| Crystal | System | Method | Remark | net Bader charge of that oxygen atom [e] |
|---|---|---|---|---|
| interstitial O in a-InGaZnO$_{4}$ at a reduced density of 5.24 g/cm³ | charge -1, with O bonded to In at 2.22 Å, In at 2.30 Å, In at 2.41 Å | r²SCAN | a learned potential made the glass | -0.84 |